Computed values

compound; space group; case; theory; DOS within ~0.4 eV of EF [states/eV per atom]
NbRh₂Zn; I4/mmm; neutral niobium-on-zinc antisite (Nb_Zn), 32-atom host supercell; DFT (PBEsol); 0.464